First-principles data

Crystal	Space group	Theory	Result
ordered Nb0.5Ta0.5	Pm-3m	DFT (PBEsol)	density of states within about 0.2 eV of the Fermi level 1.408 states/eV per atom; mean Fermi velocity 5.694 10⁵ m/s; shear modulus (Hill average) 55.82 GPa; Young's modulus (Hill average) 152.9 GPa; elastic constant C11 280.2 GPa; elastic constant C12 154.3 GPa
NbWGeSi3	Amm2	DFT (PBEsol)	formation energy -0.42 eV per atom